Mg4Au3Ga (110) surface (P4/mmm), 6.9 Å thick layer
functional: HSE06
work function: 4.00 eV

U2Ir2Sn (100) surface (P4/mbm), 3.8 Å thick layer
functional: rVV10
magnetic moment: 0.92 μB per atom

ZrRuIn (110) surface (Cmcm), 8.1 Å thick layer
functional: r2SCAN+SOC
work function: 3.32 eV

Cd4SnSe5 (C2/m), Vac_Cd (q = 0) (site 1 of 2), 30-atom supercell, elemental reference states
functional: PET-OMat-S (machine-learned potential)
formation energy: 1.05 eV